At the HSE06 (relaxed in HSE06) + transition-state theory with r2SCAN prefactors level, Cl interstitial in amorphous Ga-Zn-O (Ga:Zn = 5:1) (site average) (remark: a learned potential made the glass; not checked against measurements; a lower hop is often missed; one hop doesn't show how mobile it is) shows a log10 of the lowest-barrier hop's rate per second (charge -1, Cl moves to another place, at 100 °C) of -3.3, a log10 of the lowest-barrier hop's rate per second (charge -1, Cl moves to another place, at 250 °C) of 1.5 and a log10 of the lowest-barrier hop's rate per second (charge -1, Cl moves to another place, at 400 °C) of 4.1.
According to PBEsol on r2SCAN geometries, molybdenum diffusion via vacancies in Al$_{3}$Ni$_{2}$ (P-3m1) (Al-site substitutional–vacancy pair, vacancy also on the Al site) (remark: not checked against measurements; a lower resting form in this method isn't counted; activation energies built on it missed their lab check) has a migration barrier (within the (001) plane) of 0.92 eV, a upper bound on the migration barrier (in all three dimensions) of 1.23 eV and a top of the highest hop in which the guest moves (above the lowest guest-vacancy pair) of 1.01 eV.
At the r2SCAN+rVV10 level, (Ga, Gd)-codoped AlN in the rocksalt structure (4.17% and 4.17% of cation sites, respectively) (zero external stress, random alloy modelled by one Al$_{44}$Ga$_{2}$Gd$_{2}$N$_{48}$ SQS) shows an effective coordination number of N of 5.8 and a mean bond length of N of 2.040 Å.
According to DFT-r2SCAN, the Sc$_\text{Al}$–N$_\text{i}$ center in AlN (defect charge -3, Cs point symmetry) has a mean distance from N to 3 Al neighbours (for the defect's N, 72-site cell, one k-point) of 1.943 Å and a net spin moment of 0 μB.
At the r2SCAN with HSE06 band edges level, the point defect Hf$_\text{Nb}$ in ferroelectric LiNbO$_{3}$ (dopant-favourable growth limit, (Δμ_Hf, Δμ_Nb) = (-9.21, -7.72) eV with respect to the elements) (remark: not checked against measurements) shows a formation energy with Fermi level at valence band top (charge +1) of 0.88 eV.
According to HSE06 ΔSCF on r2SCAN+rVV10 geometries, a surface In atom (bonded to 5 O, and to F of the adsorbate; 1.4 Å below the adsorbate-free surface's top heavy atom; one of 2 alike) beside reacted MoF6 (split into F5MoO (with O from the slab, on In) and F (on In)) on hydroxylated (111) surface of bixbyite-type In$_{2}$O$_{3}$ with a bridging OH coverage of 3.4 nm⁻² (0.56 nm⁻² coverage) (remark: its lab check passed, but had no case like this; its calibration, in a metal, may not carry over; other products may be lower) has a core-level In 3d5/2 binding energy (from the vacuum level of the adsorbate-free surface, calibrated to one measured line) of 448.82 eV.
According to HSE06 on r2SCAN geometries, an O atom (bonded to 1 Ga and 2 Zn; 3.41 Å from the defect) at an O vacancy (charge +2; the missing O was bonded to 4 Zn; nearest metals Zn at 2.1 Å, Zn at 2.6 Å, Zn at 2.8 Å, Zn at 2.9 Å and Ga at 3.5 Å) in a-InGaZnO (In:Ga:Zn = 1:3:6) (remark: such values missed their lab check; a learned potential made the glass) has a quadrupole coupling C_Q of ¹⁷O of 5.14 MHz.
According to optB86b-vdW on r2SCAN geometries, interstitial zinc diffusion in Pd$_{2}$Si (P-62m) (remark: not checked against measurements; a lower path may be missing) has a migration barrier (within the (001) plane) of 3.32 eV, a upper bound on the migration barrier (in all three dimensions) of 3.44 eV and a solution energy at the highest saddle (against bulk Zn) of 3.34 eV.
At the ωB97M-V/SMD//B3LYP-D4 level, the second intermediate state on the reaction path for Si–O bond rupture by H$_{3}$PO$_{4}$ in water-solvated SiF$_{3}$-OSi(OH)$_{3}$ (cluster model for SiO$_{2}$) (4 further explicit waters, etchant at 1 mol/L, associative path; at this point: adduct) shows a Si-O Wiberg bond order (bond to the leaving group) of 0.55, an intrinsic atomic orbital charge on the central Si of 1.95 e and an intrinsic atomic orbital charge on the leaving O of -1.04 e.
According to r2SCAN+rVV10, a free-standing (010) film of 6 cation layers cut from antipolar orthorhombic (Pbca) ZrO2 (indexed on a 10.1 × 5.3 × 5.1 Å cell, with 2 HF taken up on each face per 51 Å² cell) (remark: not checked against measurements) has a surface stress along the cell's 5.08 Å edge (positive if tensile) of -0.14 N/m, a surface stress perpendicular to the cell's 5.08 Å edge (positive if tensile) of -0.50 N/m and a magnitude of the shear surface stress along the cell's 5.08 Å edge of 0.00 N/m.
At the B3LYP-D4/C-PCM level, the third intermediate along the aqueous H$_{3}$PO$_{4}$ etching pathway of Ta$_{2}$O$_{5}$, modeled as Ta-O bond cleavage in the TaO(OH)$_{2}$-OTaO(OH)$_{2}$ cluster (4 further explicit waters, etchant at 1 mol/L, a path on which the metal first binds the new group; at this point: with the bond whole and a new group other than water on the metal) shows a Ta-O distance (bond to the leaving group) of 2.128 Å.
According to DD-r2SCAN, the Nb$_\text{Hf}$–Si$_\text{Hf}$ center in monoclinic HfO$_{2}$ (P2$_{1}$/c) (net spin moment: 0 μB for charge +1, 1 μB for charge 0) (remark: the host also self-traps holes; such values missed their lab check) has an emission width at 0 K (hole capture at charge 0) of 0.57 eV.